Computed values

Task: estimate the r²SCAN result for Ag substituting for Mg in MgB4 [Pnma] (1 in 8).
Answer: unit-cell parameter a 5.534 Å, lattice constant b 4.398 Å, unit-cell edge length c 7.372 Å, mean dopant–neighbour distance over the 5 closest atoms 2.462 Å and lattice volume change on a per-atom basis 0.995 %

Q: What does HSE06 give for In3GaP3Sb [Amm2]?
A: The unit-cell parameter a is 4.219 Å, the lattice constant b is 8.397 Å, the unit-cell edge length c is 11.93 Å, the density is 4.940 g/cm3, the mean NN distance is 2.498 Å and the avg. distance from In to its 4 NNs is 2.607 Å.